β-Si3N4(0001) with 6.0 NH2 and 6.0 NH per nm², reaction N-H* + SiH3Me → N-SiH2Me* + H2 (first ligand exchange), 1.50 nm² cell
functional: HSE06-D3(BJ)//r2SCAN+rVV10 with a CCSD(T) cluster correction
remark: not checked against measurements
E(pre-reaction complex) − E(surface) − E(gas-phase reactant): -0.33 eV
overall reaction energy ΔE (isolated reactants → isolated products): -0.78 eV
reaction energy from isolated reactants to adsorbed products (before desorption): -0.81 eV
desorption energy of the gaseous byproduct: 0.03 eV

otherwise H-covered 3C-SiC(001)-2×1, reaction H2O(g) → OH* + H* (dissociative adsorption) at the two atoms of one dimer (bare Si and bare Si), 1.52 nm² cell
functional: HSE06-D3(BJ)//r2SCAN+rVV10
remark: not checked against measurements
adsorption energy before reaction, E(adsorbed) − E(separated): -1.30 eV
product energy referenced to the separated reactants: -3.98 eV

amorphous AlOF, ligand transfer F* + Ga(CH3)3 → CH3* + GaF(CH3)2, which hands CH3 to a top Al atom (originally bonded to 4 F and 2 O), 1.39 nm² cell
functional: r2SCAN+rVV10
remark: not checked against measurements; one site of one small amorphous model; the starting site has a lower form
E_ads of the reactant prior to reaction (more negative = stronger binding): -0.98 eV
reaction energy from the separated reactants to the adsorbed products, before desorption: -0.24 eV

α-cristobalite SiO₂(101) with 4.9 F atoms per nm², ligand transfer F* + ZrCl4 → Cl* + ZrFCl3, which hands Cl to a top Si atom (originally bonded to 3 O and 1 F), 1.63 nm² supercell
functional: HSE06-D3(BJ)//r2SCAN+rVV10
remark: not checked against measurements
E_ads of the reactant prior to reaction (more negative = stronger binding): -0.52 eV
overall reaction energy, separated reactants to separated products: 0.29 eV
reaction energy from the separated reactants to the adsorbed products, before desorption: -0.26 eV
desorption energy of the product molecule: 0.55 eV

m-HfO₂(1̄11) surface with mixed hydroxylation, 2.3 bridging and 2.3 terminal OH per nm², reaction O-H* + InMe3 → O-InMe2* + CH4 (first ligand exchange), 1.31 nm² supercell
functional: RPBE//r2SCAN+rVV10
remark: not checked against measurements
adsorption energy before reaction, E(adsorbed) − E(separated): 0.33 eV
reaction energy ΔE, separated reactants → separated products: -0.88 eV
reaction energy for the lowest-energy site found, between separated reactants and separated products: -1.37 eV
reaction energy from separated reactants to adsorbed products, before desorption: -0.66 eV
desorption energy E_des (gaseous product): -0.22 eV

Ge(100)-(2×1), with one Br on each dimer atom, etch step (*Ge)2(*GeBr)GeBr + HCl(g) → (*Ge)2GeBrCl + *GeHBr (HCl breaking the Ge-Ge dimer bond), 1.28 nm² cell
functional: r2SCAN+rVV10
remark: not checked against measurements
E_ads = E(surface + reactant) − E(surface) − E(reactant): -0.19 eV
relative energy of the product (separated reactants = 0): 0.52 eV

otherwise H-covered Si(001)-2×1 with unrebonded SB steps, reaction Ga(CH3)3(g) → Ga(CH3)2* + CH3* (dissociative adsorption) at two neighbouring atoms of a step's edge (bare Si and bare Si), 4.73 nm² cell
functional: RPBE//r2SCAN+rVV10
remark: not checked against measurements; its electronic state is in doubt
adsorption energy before reaction, E(adsorbed) − E(separated): 0.50 eV

fluorinated α-Al2O3(0001), with 10.2 F per nm², ligand transfer F* + AlCl2(CH3) → Cl* + AlFCl(CH3), which hands Cl to a top Al atom (originally bonded to 2 O and 2 F), 1.37 nm² cell
functional: rev-vdW-DF2//r2SCAN+rVV10
remark: not checked against measurements; the starting site has a lower form
E_ads of the reactant prior to reaction (more negative = stronger binding): -1.44 eV
overall reaction energy, separated reactants to separated products: -0.05 eV
reaction energy from the separated reactants to the adsorbed products, before desorption: -1.12 eV
desorption energy of the product molecule: 1.07 eV

amorphous Si2N2O with 1.7 NH2, 3.4 OH and 3.4 NH per nm², etch step (*N)(*O)2Si(NH2) + HCl(g) → (*N)(*O)SiCl(NH2) + *OH (HCl breaking the Si-O back bond), at the Si that starts bonded to O at 1.63, O at 1.64, N at 1.71 and N at 1.72 Å, whose 1.63 Å bond breaks, 1.18 nm² cell
functional: RPBE//r2SCAN+rVV10
remark: not checked against measurements; a proton is already shared or passed in the adsorbed state; one patch of a glass that a learned potential made; one site of one small amorphous model; the surface is metastable, as it has a lower form
E_ads = E(surface + reactant) − E(surface) − E(reactant): -0.32 eV

GaN(10-10), with one NH2 on each top Ga and one H on each top N, reaction NH2* + MeOH → OMe* + NH3 (surface group's replacement), 0.99 nm² cell
functional: HSE06-D3(BJ)//r2SCAN+rVV10
remark: not checked against measurements
E(pre-reaction complex) − E(surface) − E(gas-phase reactant): -0.65 eV
overall reaction energy ΔE (isolated reactants → isolated products): -0.41 eV
reaction energy from isolated reactants to adsorbed products (before desorption): -0.64 eV
desorption energy of the gaseous byproduct: 0.23 eV

monoclinic ZrO₂(1̄11) bearing 4.5 bridging OH per nm² (hydroxylated), reaction O-H* + Zr(OMe)4 → O-Zr(OMe)3* + MeOH (first ligand exchange), cell area 1.33 nm²
functional: RPBE//r2SCAN+rVV10
remark: not checked against measurements; includes a rearrangement of the surface
E(pre-reaction complex) − E(surface) − E(gas-phase reactant): -1.26 eV

α-AlF₃(011̄2) at its sixfold-coordinated site, ligand transfer F* + SOCl2 → Cl* + SOFCl, which hands Cl to a top Al atom (originally bonded to 6 F), 1.92 nm² supercell
functional: rev-vdW-DF2//r2SCAN+rVV10
remark: not checked against measurements
E_ads of the reactant prior to reaction (more negative = stronger binding): -1.26 eV
overall reaction energy, separated reactants to separated products: 0.36 eV
reaction energy from the separated reactants to the adsorbed products, before desorption: -0.60 eV
desorption energy of the product molecule: 0.96 eV

clean InP(110), etch step HCl(g) → Cl (on 1 In) + H (on 1 P) (HCl splitting its H-Cl bond, starting over In and P), cell area 1.47 nm²
functional: RPBE//r2SCAN+rVV10
remark: not checked against measurements
E_ads = E(surface + reactant) − E(surface) − E(reactant): 0.04 eV
relative energy of the product (separated reactants = 0): -0.83 eV
ΔE_min of the same dissociation, separated reactants → lowest product found, any bonding: -0.99 eV